Calculated properties

Crystal, Case, Theory, Remark, ¹¹⁵In NMR quadrupolar coupling parameter C_Q [MHz], Quadrupolar asymmetry
glassy InGaZnO4, "In atom (bonded to 5 O; 2.52 Å from the defect) at an O vacancy holding one H (charge +1; as H on metal; the missing O was bonded to 3 In and 1 Zn; nearest metals Zn at 2.1 Å, In at 2.1 Å, In at 2.6 Å, In at 2.8 Å and Ga at 3.0 Å)", r2SCAN, "such values missed their lab check, which had only other elements; a learned potential made the glass; the structure isn't a minimum in HSE06", -316, 0.77